First-principles data

Q: What does PBEsol ΔSCF on r²SCAN+rVV10 geometries give for a Si atom (in C3H9Si; bonded to 3 C, and to F of the surface) of reacted SiHMe3 (split into C3H9FSi (with F from the slab, with no bond to the surface) and H (on Si)) on Si(100)-(2×1) with the dangling bond of every dimer atom saturated by one F (adsorbate coverage of 0.85 per nm²) (remark: its lab check passed, but had no case like this; other products may be lower)?
A: The Si 2p3/2 XPS peak position on a binding-energy scale zeroed at the adsorbate-free surface's vacuum level and calibrated with one measured line is 107.00 eV and the Si 2p3/2 core-level shift with respect to the substrate line is 1.36 eV.

Q: What does PBEsol ΔSCF on r²SCAN+rVV10 geometries give for a surface Si atom (bonded to H and 2 Ge, and to O of the adsorbate; 0.6 Å above the adsorbate-free surface's top heavy atom) beside reacted O2 (inserted into a surface Si-Si bond) on (100)-oriented Si₀.₅Ge₀.₅ in the 2×1 dimer reconstruction with one chemisorbed H at every dimer atom (adsorbate coverage of 0.82 per nm²) (remark: one random arrangement of the alloy; other products may be lower)?
A: The Si 2p3/2 XPS peak position on a binding-energy scale zeroed at the adsorbate-free surface's vacuum level and calibrated with one measured line is 104.92 eV and the Si 2p3/2 core-level shift with respect to the substrate line is 0.84 eV.